{"formula": "polar o-phase (Pca21) Hf₀.₅Zr₀.₅O₂ (001) film with 6 layers of metal ions and vacuum on both sides", "case": "polar axis c, Hf and Zr in alternate planes, with 2 H2O taken up on each face per 26 Å² cell, faces named by its polarization as cut", "xc": "r²SCAN+rVV10", "remark": "not checked against measurements; the film left that phase as it relaxed, and what it became depends on the search", "surface excess energy per unit area relative to the parent crystal and gaseous H₂O at 0 K, averaged over both sides [J/m2]": -0.124, "relative energy ΔE taking the bulk m-phase (P21/c) and isolated H₂O at 0 K as zero [meV per cation]": 5.1}
{"formula": "free-standing wurtzite (P6_3mc) ZnO(0001) slab with 6 cation layers", "case": "2×2 cell, with 1 × (OH⁻ added on the positive face and H⁺ added on the negative face) per 36 Å² cell", "xc": "r²SCAN+rVV10", "remark": "not checked against measurements; unsure, as the film's gap is nearly or fully closed in r2SCAN+rVV10; includes the effect of the field from its faces' net charge", "surface excess energy per unit area relative to the parent crystal and gaseous H₂O at 0 K, averaged over both sides [J/m2]": 1.187, "E_rel (refs. bulk P63mc WZ and free H₂O, 0 K) [meV per cation]": 223.1}
{"formula": "freestanding nanosheet of polar Pmn2_1-phase HfO₂ with (011) faces and 5 cation layers", "case": "indexed on a 3.4 × 5.1 × 3.8 Å cell, with 1 HF taken up on each face per 43 Å² cell, faces named by its polarization as cut", "xc": "r²SCAN on r²SCAN+rVV10 geometries", "remark": "not checked against measurements; the film left that phase as it relaxed, and what it became depends on the search", "surface excess energy per unit area relative to the parent crystal and gaseous HF at 0 K, averaged over both sides [J/m2]": 0.103, "relative energy ΔE taking the bulk m-phase (P21/c) and isolated HF at 0 K as zero [meV per cation]": 153.0}
{"formula": "unsupported 5-cation-layer ZrO₂ (111) slab cleaved from the cubic Fm-3m phase", "case": "with 2 H2O taken up on each face per 45 Å² cell", "xc": "LDA on r²SCAN+rVV10 geometries", "remark": "not checked against measurements; the film left that phase as it relaxed, and what it became depends on the search", "surface excess energy per unit area relative to the parent crystal and gaseous H₂O at 0 K, averaged over both sides [J/m2]": 0.133, "relative energy ΔE taking the bulk m-phase (P21/c) and isolated H₂O at 0 K as zero [meV per cation]": 131.9}